Calculated properties

Cs4SrSn3Se9 [R3] | r2SCAN meta-GGA | density ρ: 4.53 g/cm³ | energy relative to the most stable decomposition products: -14 meV atom⁻¹ | cohesive energy: 3.33 eV per atom
MnBiSe2Br [C2/m] | r2SCAN+rVV10 | density ρ: 6.50 g/cm³ | energy relative to the most stable decomposition products: -10 meV atom⁻¹ | cohesive energy: 3.36 eV per atom
Au2EuNa2 [P-3m1] | DFT (PBE) | density ρ: 6.98 g/cm³ | energy relative to the most stable decomposition products: 68 meV atom⁻¹ | cohesive energy: 2.47 eV per atom | electronic DOS g(EF): 0.53 per eV per atom
LuBN2 [I-42d] | r2SCAN meta-GGA | density ρ: 9.55 g/cm³ | energy relative to the most stable decomposition products: 538 meV atom⁻¹ | cohesive energy: 6.21 eV per atom
Mn4SbI5 [P-1] | r2SCAN+U | density ρ: 4.18 g/cm³ | energy relative to the most stable decomposition products: 5 meV atom⁻¹
Mg6FeO8 [Fm-3m] | r2SCAN+U | density ρ: 3.76 g/cm³ | energy relative to the most stable decomposition products: 19 meV atom⁻¹
Ba2MgReO6 [Fm-3m] | DFT (PBE) | density ρ: 7.14 g/cm³ | energy relative to the most stable decomposition products: -37 meV atom⁻¹ | cohesive energy: 5.64 eV per atom | electronic DOS g(EF): 0.44 per eV per atom
BaLa2NiO5 [P4/mbm] | DFT (PBE) | density ρ: 6.74 g/cm³ | energy relative to the most stable decomposition products: 10 meV atom⁻¹ | cohesive energy: 6.11 eV per atom
CuNb3S6 [Cmc21], no spin | r2SCAN+rVV10 | density ρ: 4.74 g/cm³ | cohesive energy: 5.46 eV per atom | electronic DOS g(EF): 0.51 per eV per atom
Zn2AuPd2Sr [Imma] | r2SCAN meta-GGA | density ρ: 9.28 g/cm³ | cohesive energy: 3.35 eV per atom | electronic DOS g(EF): 0.372 per eV per atom
HfAlO2N [C2/m] | r2SCAN meta-GGA | density ρ: 7.12 g/cm³ | cohesive energy: 6.96 eV per atom
Co2Ni [R-3m] | r2SCAN meta-GGA | density ρ: 9.20 g/cm³ | energy relative to the most stable decomposition products: 10 meV atom⁻¹ | cohesive energy: 4.71 eV per atom | electronic DOS g(EF): 0.59 per eV per atom
Pb4LiCs3 [R3m] | DFT (PBE) | density ρ: 4.83 g/cm³ | energy relative to the most stable decomposition products: 71 meV atom⁻¹ | cohesive energy: 2.14 eV per atom
TaRuAg2O6 [P21/c] | r2SCAN meta-GGA | density ρ: 8.50 g/cm³ | energy relative to the most stable decomposition products: 41 meV atom⁻¹ | cohesive energy: 5.18 eV per atom | electronic DOS g(EF): 0.08 per eV per atom
Hg6Sm7Si2 [P2/m] | r2SCAN meta-GGA | density ρ: 10.00 g/cm³ | energy relative to the most stable decomposition products: 57 meV atom⁻¹ | electronic DOS g(EF): 0.78 per eV per atom
Sn2Pd2VSc [I-42d] | r2SCAN meta-GGA | density ρ: 7.60 g/cm³ | cohesive energy: 4.44 eV per atom
BeKP [P4/nmm] | r2SCAN+rVV10 | density ρ: 2.28 g/cm³ | cohesive energy: 3.29 eV per atom
lithium manganese(III) oxide [Pnma] | r2SCAN+U+rVV10 | density ρ: 4.28 g/cm³ | energy relative to the most stable decomposition products: 59 meV atom⁻¹ [measured: LiMnO2 (orthorhombic, Pmmn): density = 4.2 g/cm³]
LuKOF2 [P4/mmm] | DFT (PBE) | density ρ: 5.31 g/cm³ | cohesive energy: 5.31 eV per atom
barium rhodate [R-3c] | r2SCAN meta-GGA | density ρ: 7.37 g/cm³ | energy relative to the most stable decomposition products: 100 meV atom⁻¹ | cohesive energy: 4.96 eV per atom | electronic DOS g(EF): 0.59 per eV per atom
CoLiAs [P-62m] | r2SCAN meta-GGA | density ρ: 5.89 g/cm³ | cohesive energy: 3.43 eV per atom | electronic DOS g(EF): 0.407 per eV per atom
Sn2Ga2Ca3 [Immm] | r2SCAN meta-GGA | density ρ: 4.32 g/cm³ | energy relative to the most stable decomposition products: 10 meV atom⁻¹ | cohesive energy: 3.31 eV per atom | electronic DOS g(EF): 0.25 per eV per atom
BiTlPo2 [Fd-3m] | r2SCAN+rVV10 | density ρ: 9.47 g/cm³ | energy relative to the most stable decomposition products: -7 meV atom⁻¹ | cohesive energy: 2.66 eV per atom
silver(I) fluoride [P63/mmc] | r2SCAN meta-GGA | density ρ: 7.43 g/cm³ | energy relative to the most stable decomposition products: -21 meV atom⁻¹ [measured: AgF (rock salt (B1), Fm-3m): density = 7.076 g/cm³]
ScTiN2 [R-3m] | r2SCAN meta-GGA | density ρ: 4.87 g/cm³ | energy relative to the most stable decomposition products: -4 meV atom⁻¹ | cohesive energy: 6.64 eV per atom
TlLiCs2F6 [Fm-3m] | r2SCAN meta-GGA | density ρ: 5.83 g/cm³ | energy relative to the most stable decomposition products: 19 meV atom⁻¹ | cohesive energy: 3.71 eV per atom
AgVP2Se6 [P1] | r2SCAN+rVV10 | density ρ: 4.92 g/cm³ | energy relative to the most stable decomposition products: -24 meV atom⁻¹ | cohesive energy: 3.52 eV per atom
BaAlH3 [Cmcm] | r2SCAN meta-GGA | density ρ: 3.25 g/cm³ | energy relative to the most stable decomposition products: 74 meV atom⁻¹ | cohesive energy: 2.95 eV per atom
ZnSrLi2N2 [R-3m] | r2SCAN meta-GGA | density ρ: 3.87 g/cm³ | cohesive energy: 3.18 eV per atom
Zr2Br3Cl3 [P-62m] | r2SCAN+rVV10 | density ρ: 3.80 g/cm³ | energy relative to the most stable decomposition products: 11 meV atom⁻¹ | cohesive energy: 4.39 eV per atom
Cr2RbF6 [Pnma] | r2SCAN+U | density ρ: 3.86 g/cm³ | energy relative to the most stable decomposition products: -9 meV atom⁻¹
Zr5Cr2H13 [I-4m2] | r2SCAN meta-GGA | density ρ: 5.35 g/cm³ | cohesive energy: 3.75 eV per atom | electronic DOS g(EF): 0.132 per eV per atom